Calculated properties

strontium scandium indium oxide (Sr2Sc3InO8) in Cm / r²SCAN / electron band mass: 1.04 m₀